With r2SCAN, we obtain for Al₁₃Au₉La₄ [P-6m2] an optical absorption per unit volume of a small spherical particle in water between 400 and 700 nm of 16 μm²/μm³ and an optical absorption per unit volume of a small spherical particle in water between 700 and 1350 nm of 5.6 μm²/μm³.

With r2SCAN+rVV10, we obtain for CH3I [Pnma] a mean Bader atomic volume of carbon of 12.0 Å^3, a mean Bader atomic volume of hydrogen of 6.5 Å^3 and a mean Bader atomic volume of iodine of 43.6 Å^3.